## KAuPaTe₃ [#63]
r2SCAN+rVV10 results
electron effective mass along a: 2.6 m_0
electron effective mass me* along the b direction: 13 m_0
electron mass parallel to the c-axis: 26 m_0

## Li2MnCl5 [Cm]
r2SCAN+U results
electron effective mass me* along the b direction: 0.71 m_0
electron effective mass at 2° from the a axis: 2.2 m_0

## Rb₂Hg₃Br₈ [#12]
r2SCAN+rVV10 results
electron m* at 24° relative to [101]: 0.47 m_0
electron effective mass me* along the b direction: 0.61 m_0
electron m* at 25° relative to [101̄]: 0.66 m_0

## BiIn2Se4I [Pnma]
r2SCAN+rVV10 results
electron effective mass me* along the b direction: 0.22 m_0
electron effective mass along a: 0.77 m_0
electron mass parallel to the c-axis: 2.1 m_0

## AcGaRuO₆ [#163]
r²SCAN results
electron effective mass in the ab plane: 3.9 m_0
electron mass parallel to the c-axis: 4.9 m_0

## NaCo₂InF₈ [#65]
r2SCAN+U results
electron effective mass along a: 0.56 m_0
electron effective mass me* along the b direction: 0.58 m_0
electron mass parallel to the c-axis: 0.65 m_0

## CaS2O7 [P-1]
r²SCAN results
electron m* at 12° relative to [110]: 0.54 m_0
electron m* at 16° relative to the a–b plane normal: 0.75 m_0
electron effective mass at 21° from the a axis: 0.80 m_0

## Mg2CdTeSe2 [Cmc21]
r2SCAN+rVV10 results
electron mass parallel to the c-axis: 0.19 m_0
electron effective mass along a: 0.19 m_0
electron effective mass me* along the b direction: 0.20 m_0

## C₁₄H₁₆MgN₂O₁₂ [#2]
r2SCAN+rVV10 results
conduction-band effective mass 6° off the ac-plane normal: 14 m_0

## Rb₂BaP₂O₇ [#155]
r²SCAN results
electron effective mass in the ab plane: 0.54 m_0
electron mass parallel to the c-axis: 0.52 m_0

## Ca₃Fe₄Mo₆O₂₄ [#2]
r2SCAN+U results
electron m* at 25° relative to [11̄1]: 5.4 m_0
electron m* at 14° relative to [011]: 9.1 m_0
electron m* at 5° relative to [110]: 17 m_0

## HgMn₅Cl₁₂ [#12]
r2SCAN+U+rVV10 results
electron effective mass along a: 1.9 m_0
electron effective mass me* along the b direction: 1.9 m_0
me* (⊥ ab): 13 m_0

## AgCoF4 [Cmmm]
r2SCAN+U results
electron effective mass along a: 2.1 m_0
electron mass parallel to the c-axis: 16 m_0

## Na3Tb3ZrS8 [R-3m]
r²SCAN results
electron effective mass in the ab plane: 0.59 m_0
electron mass parallel to the c-axis: 1.8 m_0

## Pu₂O₂(CN₂) [#164]
r²SCAN results
electron effective mass in the ab plane: 8.2 m_0

## C₁₇H₁₈O₂ [#4]
r2SCAN+rVV10 results
electron effective mass along a: 3.8 m_0
me* (⊥ ab): 23 m_0
electron effective mass me* along the b direction: 26 m_0

## Li2Mg3H8 [Cmce]
r²SCAN results
electron effective mass along a: 0.40 m_0
electron mass parallel to the c-axis: 0.43 m_0
electron effective mass me* along the b direction: 1.6 m_0

## Ca2GaSbSe5 [Cmc21]
r2SCAN+rVV10 results
electron effective mass along a: 0.14 m_0
electron mass parallel to the c-axis: 0.31 m_0
electron effective mass me* along the b direction: 0.59 m_0

## NaTiVS4 [Cm]
r²SCAN results
me* (2° from [001]): 0.51 m_0
electron effective mass me* along the b direction: 1.2 m_0
CB effective mass me* at 2° from the a* direction: 5.7 m_0

## Na₂Mg₃Cl₈ [#166]
r²SCAN results
electron effective mass in the ab plane: 0.40 m_0
electron mass parallel to the c-axis: 0.42 m_0

## Rb₂Pb(SeO₄)₂ [#166]
r²SCAN results
electron effective mass in the ab plane: 0.45 m_0
electron mass parallel to the c-axis: 2.9 m_0

## MgHfF6 [R-3]
r²SCAN results
electron effective mass in the ab plane: 15 m_0
electron mass parallel to the c-axis: 11 m_0

## CaAg₂TiF₈ [#10]
r²SCAN results
electron effective mass me* along the b direction: 16 m_0
electron m* at 7° relative to [101]: 37 m_0

## α-MnSO₄
r2SCAN+U results
electron effective mass along a: 0.46 m_0
electron effective mass me* along the b direction: 0.60 m_0
electron mass parallel to the c-axis: 0.63 m_0

## Cs₂IF₇ [#15]
r²SCAN results
electron mass parallel to the c-axis: 2.4 m_0
electron effective mass me* along the b direction: 9.4 m_0
effective electron mass along a*: 27 m_0

## NaMgAs [#129]
r²SCAN results
electron effective mass in the ab plane: 0.15 m_0
electron mass parallel to the c-axis: 0.27 m_0

## Rb₂CrBrCl₃ [#41]
r2SCAN+U+rVV10 results
electron effective mass along a: 1.4 m_0
electron effective mass me* along the b direction: 1.9 m_0
electron mass parallel to the c-axis: 5.7 m_0

## C₁₆H₂₀O₂S [#2]
r2SCAN+rVV10 results
electron m* at 14° relative to [11̄0]: 3.5 m_0
electron m* at 19° relative to [110]: 5.0 m_0
me* (5° from [001]): 19 m_0

## Ca₂V₃O₈ [#12]
r2SCAN+U results
me* (9° from [001]): 1.6 m_0
electron effective mass me* along the b direction: 2.2 m_0
CB effective mass me* at 9° from the a* direction: 5.4 m_0

## Ba₂PuHfO₆ [#148]
r²SCAN results
electron effective mass in the ab plane: 40 m_0

## LuCrOS₂ [#12]
r²SCAN results
electron m* at 10° relative to the a–b plane normal: 1.0 m_0
electron effective mass me* along the b direction: 1.4 m_0
electron effective mass at 10° from the a axis: 2.4 m_0

## K₂TlNiF₆ [#148]
r2SCAN+U results
electron effective mass in the ab plane: 1.0 m_0
electron mass parallel to the c-axis: 3.3 m_0